Computed values

[DFT-HSE06] HfS₆Ti₂ (P2₁/m, no. 11): calculated Eg^dir = 1.12 eV